First-principles data

Calculations on Ga2SiO5 [#62] (P = 9 GPa) with MACE-MPA-0 (machine-learned potential) yield a mean atomic volume of 11.0 Å3/atom.
Calculations on Ti4PtNiAl6 [#44] ((001) in-plane biaxial strain of -0.5%) with DFT-PBEsol yield a mean atomic volume of 14.8 Å3/atom.
Calculations on W2AlC [#194] with optB88-vdW yield a mean atomic volume of 13.3 Å3/atom.
Calculations on TiCu6Al6 [#71] with DFT-PBEsol yield a mean atomic volume of 13.4 Å3/atom.